Calculated properties

WNi6Al (P4/mmm) was studied in DFT-r2SCAN, where its proportion of the positive part of the thermal expansion coefficient α at 300 K cancelled by phonons with Grüneisen parameter γ < 0, from the r2SCAN functional equals 0.00 % and its mean linear thermal expansion coefficient at 300 K within the full quasi-harmonic approximation (r2SCAN) equals 9.9 ×10⁻⁶ K⁻¹.
V3B4 (Immm) was studied in r2SCAN with the coupling to phonons, where its Sommerfeld constant from r2SCAN with any spin-orbit coupling correction included equals 8.08 mJ/(mol K²).